Calculated properties

Within DFT (r2SCAN), orthorhombic lanthanum yttrium oxide is found to have an average volume per atom of 15.3 Å³ per atom. Within r2SCAN with HSE06 band edges, a H_i center in rock salt magnesium selenide in Fm-3m, No. 225 (at the chemical potential limit most favorable to the defect) is found to have a defect formation energy at the valence band maximum (q = +1) of 0.68 eV and a defect formation energy at the valence band maximum (q = -1) of 5.23 eV. The Va_Sc-Va_O associate in bixbyite scandium oxide was studied in hybrid DFT (HSE06), where its total magnetization for charge state q = -1 equals 0 μB, its total magnetization for charge state q = -2 equals 1 μB and its total magnetization for charge state q = -3 equals 0 μB. The (11-20) surface plane of Ga2CuAgO4 in P-6m2, No. 187 (terminated by Ga2CuAgO4 over Ga2CuAgO4) was studied in DFT (r2SCAN), where its outward displacement of the outermost Ga atoms relative to the slab centre equals -0.20 angstrom, its outward displacement of the outermost Cu atoms relative to the slab centre equals -0.10 angstrom, its outward displacement of the outermost O atoms relative to the slab centre equals 0.05 angstrom and its outward displacement of the outermost Ag atoms relative to the slab centre equals 0.01 angstrom.